DFT results

GeSi$_2$N$_4$ (space group Pm, no. 6), +2.4% biaxial strain in the (001) plane by DFT (PBEsol) → maximum first-shell N–neighbour separation r$_{max}$ 1.853 Å, (001) out-of-plane strain -1.903 %
WSeTe (space group P$\bar{6}$m2, no. 187) by PBE+D3(BJ) → elastic stiffness c33 70.85 GPa, elastic stiffness c44 27.30 GPa
FeS, sheet, -0.75% uniaxial strain in its plane, at right angles to a shortest lattice vector by DFT (LDA) → calculated energy band gap 0.0 eV
Hg$_4$Pt (space group Im$\bar{3}$m, no. 229) by revTPSS (remark: doubtful: it includes the strain energy of another functional's geometry) → formation energy from the elements -0.1 eV per atom; vs experiment: formation enthalpy = -0.0789 eV/atom
full-Heusler GaMnCo$_2$ by DFT (PBEsol) → B$_0$ 220 GPa
zincblende cadmium selenide (space group F$\bar{4}$3m, no. 216), +2% biaxial strain in the (001) plane by GW (G0W0 from PBE) → calculated minimum direct band gap 1.136 eV; vs experiment: unstrained CdSe (sphalerite, F-43m): band gap = 1.7 eV (300 K, direct)
ordered MgSn$_{0.5}$Si$_{0.5}$N$_2$ (space group I$\bar{4}$, no. 82) by PBEsol+D3(BJ) → hole effective mass (harmonic mean over directions) 1.054 m_0
InB$_2$Sb$_3$ (space group P3m1, no. 156), at 1.5 GPa by DFT (LDA) (remark: doubtful) → electronic density of states near the Fermi level (within about 0.2 eV) 0.355 states/eV per atom
NiZnSi$_2$O$_6$ (space group C2/c, no. 15) by DFT (PBE) → largest atomic spin magnetic moment 1.622 μ_B
elpasolite cesium lithium yttrium chloride (space group Fm$\bar{3}$m, no. 225), +1% uniaxial strain along [110] by optB88-vdW → conduction-band effective mass 1.47 m_0
InBa$_2$SbSe$_5$ (space group Cmc2$_1$, no. 36), +2.25% uniaxial strain along [001], other dimensions held by PBE+D3(BJ) → calculated minimum direct band gap 1.293 eV
NbTiCrN$_3$ (space group P3m1, no. 156) by PET-OMat-S (machine-learned potential) (remark: without LO-TO splitting) → top zone-centre optical mode 565 cm^-1
ordered Cd$_{0.875}$Zn$_{0.125}$Te (space group P3m1, no. 156) by HSE06@PBE → calculated energy band gap 1.5 eV
Sc$_2$Ge$_2$Te$_5$ (space group P$\bar{3}$m1, no. 164) by rev-vdW-DF2 → average volume per atom 29 A^3/atom
Ni$_3$Co (space group Cmmm, no. 65) by DFT (PBEsol) → net magnetic moment μ 0.9 Bohr magnetons per atom; vs experiment: Co0.25Ni0.75 (alloy, Fm-3m): saturation moment per atom = 0.89 μB
AuBSe$_2$ (space group P3m1, no. 156), -4.5% biaxial strain in the (0001) plane by rSCAN (remark: doubtful) → mean magnitude of the group velocity on the Fermi surface 10.65 10⁵ m/s
Hg$_3$CdMg$_2$O$_6$ (space group R3, no. 146), +2% biaxial strain in the (0001) plane, other dimensions held by r2SCAN+rVV10 → elastic strain energy 7.003 meV per atom, average in-plane stress (tensile positive) 3.628 GPa
Ge$_2$InSbTe$_5$ (space group P$\bar{3}$m1, no. 164), +1.6% biaxial strain in the (0001) plane by rev-vdW-DF2 → calculated energy band gap 0.0 eV
NiCoO$_2$ (space group P2/m, no. 10), -2.4% biaxial strain in the (001) plane by DFT (LDA) → largest atomic spin magnetic moment 2.198 μ_B, elastic strain energy 14.40 meV per atom, average in-plane stress (tensile positive) -12.04 GPa
MgLa2O4 (space group I4/mmm) by DFT (PBE) → average volume per atom 14 A^3/atom
ordered Zn$_{0.5}$Hg$_{0.5}$S$_{0.75}$Se$_{0.25}$ (space group Pmm2, no. 25), -1.6% uniaxial strain along [100] by DFT (PBE) → unit-cell parameter a 4.012 Å, unit-cell edge length b 8.101 Å, c-axis lattice parameter 5.924 Å, ρ 6.098 g cm⁻³, mean distance to the closest neighbouring atom 2.443 Å, shortest Se–neighbor distance in the first coordination shell 2.467 Å
NiPtLuSi$_2$ (space group I4mm, no. 107) by DFT (PBEsol) → electronic density of states near the Fermi level (within about 0.2 eV) 0.416 states/eV per atom
VTaN$_2$ (space group P$\bar{6}$m2, no. 187), +1.2% biaxial strain in the (10-10) plane by PET-MAD-S 1.6 (machine-learned potential) → elastic strain energy 6.128 meV per atom, average in-plane stress (tensile positive) 8.409 GPa
ZnIn2SiO6 (space group P-6m2) by DFT (PBE) → Voigt–Reuss–Hill shear modulus 18.34 GPa, Young's modulus (Voigt–Reuss–Hill average) 52.12 GPa, elastic stiffness c11 183.5 GPa, elastic stiffness c12 176.6 GPa, elastic stiffness c13 82.21 GPa, elastic stiffness c33 92.97 GPa